Calculated properties

With RPBE, we obtain for a 2-atom Ir cluster on Co(0001) (lowest heaped or upright form) a minimum Ir–Ir distance within the cluster of 2.27 Å, a shortest distance to a surface Co atom of 2.36 Å, a total Bader charge of the cluster of -0.42 e, a net spin magnetisation of the cluster by Hirshfeld partitioning of 1.3 μ_B and a cluster–support adhesion energy, E_adh (gas-phase cluster fixed in the adsorbed geometry as reference, positive for binding) of 3.70 eV. Calculations on a 2-atom Ir cluster on Ru(0001), with a full layer of H in fcc hollows (lowest form found, including any reaction with the surface) with r2SCAN+rVV10 (remark: it reacts with the surface, and a lower structure may well be missing) yield a minimum Ir–Ir distance within the cluster of 2.60 Å, a shortest distance to a surface H atom of 1.57 Å, a total Bader charge of the cluster of 0.10 e, a net spin magnetisation of the cluster by Hirshfeld partitioning of 0.0 μ_B and a cluster–support adhesion energy, E_adh (gas-phase cluster fixed in the adsorbed geometry as reference, positive for binding) of 8.96 eV. With r2SCAN+rVV10, we obtain for the GaN(10-10)-supported Ir_2 cluster (bare support) (lowest flat-lying form) a minimum Ir–Ir distance within the cluster of 2.40 Å, a shortest distance to a surface N atom of 1.98 Å, a total Bader charge of the cluster of -0.06 e, a net spin magnetisation of the cluster by Hirshfeld partitioning of 0.1 μ_B and a cluster–support adhesion energy, E_adh (gas-phase cluster fixed in the adsorbed geometry as reference, positive for binding) of 5.91 eV. Calculations on monolayer MoS2 with an adsorbed Ir_3 cluster (lowest heaped or upright form) with r2SCAN+rVV10 yield a minimum Ir–Ir distance within the cluster of 2.43 Å, a shortest distance to a surface S atom of 2.19 Å, a total Bader charge of the cluster of 0.27 e, a net spin magnetisation of the cluster by Hirshfeld partitioning of 2.3 μ_B and a cluster–support adhesion energy, E_adh (gas-phase cluster fixed in the adsorbed geometry as reference, positive for binding) of 5.01 eV. With r2SCAN+rVV10, we obtain for Ir cluster with 4 atoms on Ag(111) (lowest heaped or upright form) a minimum Ir–Ir distance within the cluster of 2.37 Å, a shortest distance to a surface Ag atom of 2.66 Å, a total Bader charge of the cluster of -0.35 e, a net spin magnetisation of the cluster by Hirshfeld partitioning of 3.0 μ_B and a cluster–support adhesion energy, E_adh (gas-phase cluster fixed in the adsorbed geometry as reference, positive for binding) of 6.80 eV. With r2SCAN+rVV10, we obtain for the MgO(100)-supported Ir_5 cluster (bare support) (lowest heaped or upright form) a minimum Ir–Ir distance within the cluster of 2.42 Å, a shortest distance to a surface O atom of 2.21 Å, a total Bader charge of the cluster of -0.75 e, a net spin magnetisation of the cluster by Hirshfeld partitioning of 4.4 μ_B and a cluster–support adhesion energy, E_adh (gas-phase cluster fixed in the adsorbed geometry as reference, positive for binding) of 5.10 eV. Calculations on Ir6/Ir(111) (lowest flat-lying form) with r2SCAN+rVV10 yield a minimum Ir–Ir distance within the cluster of 2.56 Å, a shortest distance to a surface Ir atom of 2.55 Å, a total Bader charge of the cluster of -0.23 e, a net spin magnetisation of the cluster by Hirshfeld partitioning of 3.6 μ_B and a cluster–support adhesion energy, E_adh (gas-phase cluster fixed in the adsorbed geometry as reference, positive for binding) of 17.95 eV. Calculations on a 4-atom Ir cluster on α-cristobalite SiO2(101) at 4.9 Cl nm⁻² (lowest heaped or upright form) with r2SCAN+rVV10 (remark: the heaped form may be barely stable, or a saddle) yield a minimum Ir–Ir distance within the cluster of 2.28 Å, a shortest distance to a surface Cl atom of 2.36 Å, a total Bader charge of the cluster of -0.06 e, a net spin magnetisation of the cluster by Hirshfeld partitioning of 2.0 μ_B and a cluster–support adhesion energy, E_adh (gas-phase cluster fixed in the adsorbed geometry as reference, positive for binding) of 1.38 eV. With r2SCAN+rVV10, we obtain for monolayer WS2 with an adsorbed Ir_5 cluster (lowest flat-lying form) a minimum Ir–Ir distance within the cluster of 2.44 Å, a shortest distance to a surface S atom of 2.15 Å, a total Bader charge of the cluster of 0.20 e, a net spin magnetisation of the cluster by Hirshfeld partitioning of 4.4 μ_B and a cluster–support adhesion energy, E_adh (gas-phase cluster fixed in the adsorbed geometry as reference, positive for binding) of 4.85 eV. Calculations on a 5-atom Ir cluster on bare TaC(100) (lowest heaped or upright form) with r2SCAN+rVV10 yield a minimum Ir–Ir distance within the cluster of 2.59 Å, a shortest distance to a surface C atom of 1.92 Å, a total Bader charge of the cluster of -1.94 e, a net spin magnetisation of the cluster by Hirshfeld partitioning of 0.0 μ_B and a cluster–support adhesion energy, E_adh (gas-phase cluster fixed in the adsorbed geometry as reference, positive for binding) of 16.93 eV. With DFT (PBEsol), we obtain for a 2-atom Ir cluster on bare TiN(111), ending in Ti (lowest flat-lying form) (remark: includes a change of the slab's own moment; the slab's magnetism may be an artefact) a minimum Ir–Ir distance within the cluster of 2.91 Å, a shortest distance to a surface Ti atom of 2.38 Å, a total Bader charge of the cluster of -2.25 e, a net spin magnetisation of the cluster by Hirshfeld partitioning of 0.0 μ_B and a cluster–support adhesion energy, E_adh (gas-phase cluster fixed in the adsorbed geometry as reference, positive for binding) of 14.61 eV.